{"formula": "amorphous indium gallium zinc oxide with an atomic ratio of In:Ga:Zn = 3:2:1", "case": "H atom (neighbours In at 1.86 Å (which has 5 O), In at 2.27 Å (5 O); nearest O at 2.73 and 2.73 Å) at an O vacancy holding one H (charge +1; as H on metal; the missing O was bonded to 3 In and 1 Ga; nearest metals Ga at 2.1 Å, In at 2.2 Å, In at 2.3 Å, In at 2.6 Å and Zn at 3.6 Å)", "xc": "LAK on r2SCAN geometries", "remark": "such values missed their lab check, which had only other elements; a learned potential made the glass", "²H QCC (C_Q) [MHz]": 0.036, "quadrupole asymmetry parameter η": 0.26}
{"formula": "low-density amorphous structure of InGaZnO₄ at 5.24 grams per cubic centimetre", "case": "H atom (neighbours Ga at 1.59 Å (which has 3 O), Zn at 1.91 Å (3 O); nearest O at 2.64 and 2.73 Å) at an O vacancy holding one H (charge -1; as H on metal; the missing O was bonded to 2 In, 1 Ga and 1 Zn; nearest metals Zn at 1.8 Å, Ga at 1.9 Å, In at 2.0 Å, In at 2.6 Å and In at 3.8 Å)", "xc": "DFT-r2SCAN", "remark": "such values missed their lab check, which had only other elements; a learned potential made the glass; it may ionize in a larger cell; metals trap two of the electrons, and in HSE06 such forms are almost never as stable as charge +1", "²H QCC (C_Q) [MHz]": 0.082, "quadrupole asymmetry parameter η": 0.04}
{"formula": "amorphous Ga-Zn oxide (Ga:Zn = 5:1)", "case": "H atom (neighbours Ga at 1.55 Å (which has 3 O); nearest O at 2.60 and 2.72 Å) at an O vacancy holding one H (charge +1; as H on metal; the missing O was bonded to 3 Ga; nearest metals Ga at 2.0 Å, Ga at 2.4 Å, Ga at 2.5 Å, Ga at 3.1 Å and Zn at 3.5 Å)", "xc": "HSE06 on r2SCAN geometries", "remark": "such values missed their lab check, which had only other elements; a learned potential made the glass", "²H QCC (C_Q) [MHz]": 0.081, "quadrupole asymmetry parameter η": 0.10}
{"formula": "amorphous indium gallium zinc oxide with an atomic ratio of In:Ga:Zn = 2:2:1", "case": "H atom (of a hydroxyl; nearest O at 0.977 and 1.77 Å; its O has Zn at 1.99 Å (which has 4 O), Ga at 2.05 Å (5 O), In at 2.24 Å (4 O)) at interstitial H (charge -1; as a hydroxyl; nearest metals Ga at 2.3 Å, In at 2.4 Å, In at 2.4 Å, Zn at 2.5 Å and Ga at 2.5 Å)", "xc": "HSE06 on r2SCAN geometries", "remark": "such values missed their lab check, which had only other elements; a learned potential made the glass; it may ionize in a larger cell; metals trap two of the electrons, and in HSE06 such forms are almost never as stable as charge +1", "²H QCC (C_Q) [MHz]": 0.240, "quadrupole asymmetry parameter η": 0.05}
{"formula": "amorphous In-Ga-Zn oxide (In:Ga:Zn = 10:1:1)", "case": "H atom (neighbours In at 1.80 Å (which has 4 O), In at 2.12 Å (5 O); nearest O at 2.27 and 2.66 Å) at an O vacancy holding one H (charge -1; as H on metal; the missing O was bonded to 4 In; nearest metals In at 1.7 Å, In at 1.9 Å, In at 2.2 Å, In at 3.1 Å and In at 3.7 Å)", "xc": "DFT-r2SCAN", "remark": "such values missed their lab check, which had only other elements; a learned potential made the glass; it may ionize in a larger cell; metals trap two of the electrons, and in HSE06 such forms are almost never as stable as charge +1", "²H QCC (C_Q) [MHz]": 0.064, "quadrupole asymmetry parameter η": 0.10}
{"formula": "amorphous In-Ga-Zn oxide (In:Ga:Zn = 1:3:2)", "case": "H atom (of a hydroxyl; nearest O at 0.991 and 1.69 Å; its O has Ga at 1.90 Å (which has 4 O), Ga at 1.96 Å (4 O)) at interstitial H (charge -1; as a hydroxyl; nearest metals Ga at 2.4 Å, Ga at 2.5 Å, Ga at 2.5 Å, Ga at 2.7 Å and In at 3.3 Å)", "xc": "LAK on r2SCAN geometries", "remark": "such values missed their lab check, which had only other elements; a learned potential made the glass; it may ionize in a larger cell; metals trap two of the electrons, and in HSE06 such forms are almost never as stable as charge +1", "²H QCC (C_Q) [MHz]": 0.211, "quadrupole asymmetry parameter η": 0.10}
{"formula": "amorphous In-Ga-Zn oxide (In:Ga:Zn = 3:1:2)", "case": "H atom (neighbours Zn at 1.68 Å (which has 3 O), In at 1.92 Å (5 O); nearest O at 2.49 and 2.64 Å) at interstitial H (charge -1; as H on metal; nearest metals Zn at 1.7 Å, In at 1.9 Å, Ga at 2.4 Å, Zn at 3.2 Å and In at 3.3 Å)", "xc": "LAK on r2SCAN geometries", "remark": "such values missed their lab check, which had only other elements; a learned potential made the glass; usually not the lowest form at this charge", "²H QCC (C_Q) [MHz]": 0.064, "quadrupole asymmetry parameter η": 0.25}
{"formula": "amorphous indium gallium zinc oxide with an atomic ratio of In:Ga:Zn = 1:2:1", "case": "H atom (of a hydroxyl; nearest O at 0.987 and 1.69 Å; its O has Ga at 1.87 Å (which has 4 O), Zn at 1.98 Å (4 O)) at interstitial H (charge +1; as a hydroxyl; nearest metals Zn at 2.4 Å, Ga at 2.4 Å, In at 2.4 Å, Ga at 2.8 Å and In at 2.8 Å)", "xc": "HSE06 on r2SCAN geometries", "remark": "such values missed their lab check, which had only other elements; a learned potential made the glass", "²H QCC (C_Q) [MHz]": 0.220, "quadrupole asymmetry parameter η": 0.12}
{"formula": "amorphous indium gallium zinc oxide with an atomic ratio of In:Ga:Zn = 2:1:1", "case": "H atom (neighbours Ga at 1.56 Å (which has 3 O), Zn at 1.88 Å (3 O); nearest O at 2.67 and 2.69 Å; H at 2.16 Å) at an O vacancy holding two H (charge 0; as two H on metals; the missing O was bonded to 2 Ga and 1 Zn; nearest metals Ga at 1.9 Å, Zn at 1.9 Å, Ga at 2.2 Å, Ga at 2.8 Å and In at 3.6 Å)", "xc": "HSE06 on r2SCAN geometries", "remark": "such values missed their lab check, which had only other elements; a learned potential made the glass; includes a lasting rearrangement of the glass", "²H QCC (C_Q) [MHz]": 0.080, "quadrupole asymmetry parameter η": 0.29}
{"formula": "amorphous In-Zn-O with In:Zn = 1:1", "case": "H atom (neighbours Zn at 1.64 Å (which has 3 O), In at 2.09 Å (5 O), In at 2.31 Å (4 O); nearest O at 2.36 and 2.36 Å) at interstitial H (charge -1; as H on metal; nearest metals Zn at 1.6 Å, In at 2.1 Å, In at 2.3 Å, Zn at 2.6 Å and Zn at 3.1 Å)", "xc": "LAK on r2SCAN geometries", "remark": "such values missed their lab check, which had only other elements; a learned potential made the glass; usually not the lowest form at this charge; includes a lasting rearrangement of the glass", "²H QCC (C_Q) [MHz]": 0.047, "quadrupole asymmetry parameter η": 0.67}
{"formula": "amorphous indium gallium zinc oxide with an atomic ratio of In:Ga:Zn = 5:1:3", "case": "H atom (neighbours Zn at 1.65 Å (which has 3 O), In at 1.84 Å (4 O); nearest O at 2.59 and 2.67 Å) at interstitial H (charge -1; as H on metal; nearest metals Zn at 1.7 Å, In at 1.8 Å, Zn at 2.6 Å, Zn at 3.1 Å and Ga at 3.2 Å)", "xc": "DFT-r2SCAN", "remark": "such values missed their lab check, which had only other elements; a learned potential made the glass; usually not the lowest form at this charge", "²H QCC (C_Q) [MHz]": 0.064, "quadrupole asymmetry parameter η": 0.48}
{"formula": "amorphous In-Zn-O with In:Zn = 1:2", "case": "H atom (of a hydroxyl; nearest O at 1.010 and 1.58 Å; its O has Zn at 2.02 Å (which has 4 O), In at 2.16 Å (5 O), In at 2.34 Å (6 O)) at interstitial H (charge +1; as a hydroxyl; nearest metals Zn at 2.4 Å, Zn at 2.6 Å, Zn at 2.6 Å, In at 2.7 Å and In at 2.8 Å)", "xc": "DFT-r2SCAN", "remark": "such values missed their lab check, which had only other elements; a learned potential made the glass", "²H QCC (C_Q) [MHz]": 0.171, "quadrupole asymmetry parameter η": 0.07}
{"formula": "non-crystalline In₂O₃", "case": "H atom (neighbours In at 1.83 Å (which has 5 O), In at 1.86 Å (4 O); nearest O at 2.43 and 2.75 Å; H at 2.09 Å) at an O vacancy holding two H (charge 0; as two H on metals; the missing O was bonded to 4 In; nearest metals In at 1.8 Å, In at 2.4 Å, In at 2.5 Å, In at 3.1 Å and In at 3.7 Å)", "xc": "LAK on r2SCAN geometries", "remark": "such values missed their lab check, which had only other elements; a learned potential made the glass", "²H QCC (C_Q) [MHz]": 0.071, "quadrupole asymmetry parameter η": 0.28}
{"formula": "amorphous indium gallium zinc oxide with an atomic ratio of In:Ga:Zn = 4:2:3", "case": "H atom (of a hydroxyl; nearest O at 1.008 and 1.60 Å; its O has Ga at 2.11 Å (which has 6 O), In at 2.18 Å (6 O), In at 2.51 Å (6 O)) at interstitial H (charge +1; as a hydroxyl; nearest metals Ga at 2.5 Å, In at 2.5 Å, In at 2.6 Å, Ga at 2.7 Å and In at 2.8 Å)", "xc": "LAK on r2SCAN geometries", "remark": "such values missed their lab check, which had only other elements; a learned potential made the glass", "²H QCC (C_Q) [MHz]": 0.170, "quadrupole asymmetry parameter η": 0.08}
{"formula": "amorphous Ga-Zn oxide (Ga:Zn = 1:2)", "case": "H atom (neighbours Zn at 1.71 Å (which has 3 O), Zn at 1.72 Å (2 O); nearest O at 2.68 and 2.86 Å) at an O vacancy holding two H (charge 0; as two H on metals; the missing O was bonded to 1 Ga and 3 Zn; nearest metals Zn at 1.6 Å, Ga at 1.9 Å, Zn at 1.9 Å, Zn at 3.0 Å and Zn at 3.2 Å)", "xc": "HSE06 on r2SCAN geometries", "remark": "such values missed their lab check, which had only other elements; a learned potential made the glass", "²H QCC (C_Q) [MHz]": 0.044, "quadrupole asymmetry parameter η": 0.77}
{"formula": "amorphous In-Ga-O with In:Ga = 1:1", "case": "H atom (of a hydroxyl; nearest O at 1.001 and 1.61 Å; its O has Ga at 1.98 Å (which has 5 O), Ga at 2.04 Å (5 O), In at 2.44 Å (5 O)) at interstitial H (charge -1; as a hydroxyl; nearest metals Ga at 2.4 Å, Ga at 2.5 Å, Ga at 2.5 Å, Ga at 2.8 Å and In at 2.9 Å)", "xc": "HSE06 on r2SCAN geometries", "remark": "such values missed their lab check, which had only other elements; a learned potential made the glass; it may ionize in a larger cell; metals trap two of the electrons, and in HSE06 such forms are almost never as stable as charge +1; includes a lasting rearrangement of the glass", "²H QCC (C_Q) [MHz]": 0.187, "quadrupole asymmetry parameter η": 0.04}
{"formula": "amorphous In-Ga-Zn oxide (In:Ga:Zn = 2:1:3)", "case": "H atom (of a hydroxyl; nearest O at 0.980 and 2.34 Å; its O has Zn at 2.00 Å (which has 4 O), In at 2.14 Å (5 O), In at 2.15 Å (5 O); H at 1.58 Å) at an O vacancy holding two H (charge +2; as one H on metal and a hydroxyl; the missing O was bonded to 1 In and 3 Zn; nearest metals Zn at 1.7 Å, Zn at 2.2 Å, Zn at 2.2 Å, In at 2.5 Å and Zn at 3.0 Å)", "xc": "HSE06 on r2SCAN geometries", "remark": "such values missed their lab check, which had only other elements; a learned potential made the glass", "²H QCC (C_Q) [MHz]": 0.252, "quadrupole asymmetry parameter η": 0.04}
{"formula": "amorphous indium gallium zinc oxide with an atomic ratio of In:Ga:Zn = 1:1:4", "case": "H atom (of a hydroxyl; nearest O at 0.976 and 1.95 Å; its O has Ga at 1.89 Å (which has 4 O), Zn at 2.05 Å (3 O), Zn at 2.26 Å (5 O)) at interstitial H (charge -1; as a hydroxyl; nearest metals Zn at 2.4 Å, Zn at 2.5 Å, Ga at 2.5 Å, Ga at 2.8 Å and In at 3.2 Å)", "xc": "DFT-r2SCAN", "remark": "such values missed their lab check, which had only other elements; a learned potential made the glass; it may ionize in a larger cell; metals trap two of the electrons, and in HSE06 such forms are almost never as stable as charge +1; includes a lasting rearrangement of the glass", "²H QCC (C_Q) [MHz]": 0.264, "quadrupole asymmetry parameter η": 0.01}
{"formula": "amorphous In-Zn-O with In:Zn = 2:1", "case": "H atom (neighbours In at 1.83 Å (which has 5 O), In at 2.14 Å (4 O); nearest O at 2.46 and 2.69 Å) at an O vacancy holding two H (charge +2; as one H on metal and a hydroxyl; the missing O was bonded to 4 In; nearest metals In at 2.1 Å, In at 2.2 Å, In at 2.7 Å, In at 3.1 Å and In at 3.5 Å)", "xc": "HSE06 on r2SCAN geometries", "remark": "such values missed their lab check, which had only other elements; a learned potential made the glass", "²H QCC (C_Q) [MHz]": 0.054, "quadrupole asymmetry parameter η": 0.16}
{"formula": "amorphous In-Ga-O with In:Ga = 2:1", "case": "H atom (neighbours In at 1.95 Å (which has 5 O), In at 2.14 Å (4 O), In at 2.30 Å (6 O); nearest O at 2.41 and 2.57 Å) at an O vacancy holding two H (charge 0; as two H on metals; the missing O was bonded to 4 In; nearest metals In at 2.1 Å, In at 2.2 Å, In at 2.6 Å, In at 2.6 Å and In at 3.5 Å)", "xc": "LAK on r2SCAN geometries", "remark": "such values missed their lab check, which had only other elements; a learned potential made the glass; the sign means little, as η is near 1", "²H QCC (C_Q) [MHz]": 0.031, "quadrupole asymmetry parameter η": 0.98}
{"formula": "amorphous In-Zn-O with In:Zn = 1:5", "case": "H atom (of a hydroxyl; nearest O at 0.972 and 2.25 Å; its O has Zn at 2.02 Å (which has 4 O), Zn at 2.04 Å (4 O), Zn at 2.20 Å (5 O)) at interstitial H (charge +1; as a hydroxyl; nearest metals Zn at 2.4 Å, Zn at 2.4 Å, Zn at 2.6 Å, Zn at 2.7 Å and Zn at 2.7 Å)", "xc": "LAK on r2SCAN geometries", "remark": "such values missed their lab check, which had only other elements; a learned potential made the glass", "²H QCC (C_Q) [MHz]": 0.279, "quadrupole asymmetry parameter η": 0.04}
{"formula": "non-crystalline Ga₂O₃", "case": "H atom (neighbours Ga at 1.55 Å (which has 3 O), Ga at 1.93 Å (4 O); nearest O at 2.42 and 2.47 Å) at an O vacancy holding one H (charge -1; as H on metal; the missing O was bonded to 3 Ga; nearest metals Ga at 1.3 Å, Ga at 1.6 Å, Ga at 2.6 Å, Ga at 3.5 Å and Ga at 3.5 Å)", "xc": "DFT-r2SCAN", "remark": "such values missed their lab check, which had only other elements; a learned potential made the glass; metals trap two of the electrons, and in HSE06 such forms are almost never as stable as charge +1", "²H QCC (C_Q) [MHz]": 0.101, "quadrupole asymmetry parameter η": 0.03}
{"formula": "amorphous In-Ga-O with In:Ga = 3:1", "case": "H atom (neighbours Ga at 1.76 Å (which has 4 O), In at 1.86 Å (4 O); nearest O at 2.58 and 2.61 Å) at an O vacancy holding one H (charge +1; as H on metal; the missing O was bonded to 1 In and 2 Ga; nearest metals Ga at 2.1 Å, In at 2.3 Å, Ga at 2.7 Å, Ga at 3.3 Å and In at 3.5 Å)", "xc": "LAK on r2SCAN geometries", "remark": "such values missed their lab check, which had only other elements; a learned potential made the glass", "²H QCC (C_Q) [MHz]": 0.047, "quadrupole asymmetry parameter η": 0.81}
{"formula": "amorphous indium gallium zinc oxide with an atomic ratio of In:Ga:Zn = 3:1:1", "case": "H atom (neighbours Ga at 1.86 Å (which has 4 O), In at 2.29 Å (5 O); nearest O at 2.54 and 2.61 Å) at an O vacancy holding one H (charge +1; as H on metal; the missing O was bonded to 3 In and 1 Ga; nearest metals Ga at 2.0 Å, In at 2.3 Å, In at 2.4 Å, In at 2.5 Å and In at 2.9 Å)", "xc": "DFT-r2SCAN", "remark": "such values missed their lab check, which had only other elements; a learned potential made the glass", "²H QCC (C_Q) [MHz]": 0.016, "quadrupole asymmetry parameter η": 0.32}